At the HISS level, amorphous gallium zinc oxide (2:1 Ga:Zn) with one O replaced by F (at an O site with original Ga–O bond lengths of 1.85, 1.90 and 1.90 Å) (remark: a learned potential made the glass; not checked against measurements; one site in one model) shows a Fermi level, counted upwards from the conduction band minimum, at which the ion takes two electrons and parts into a neutral O vacancy and a distant ion (charge +1) of -0.43 eV.